At the r²SCAN level, NaAsH2 (space group C2) shows an electronic permittivity by r2SCAN of 4.13.